Simulation summary

W4ReS9Te (space group No. 8) was studied in MACE-MPA-0 (machine-learned potential) (remark: doubtful: it includes the strain energy of another functional's geometry), where its formation energy equals -0.6 eV per atom.
MoCl4 (space group No. 12) was studied in vdW-DF, where its formation energy equals -1.2 eV per atom. Measurements on MoCl4 (C2/m) find a formation enthalpy of -504.2 kJ/mol (monoclinic, 298 K).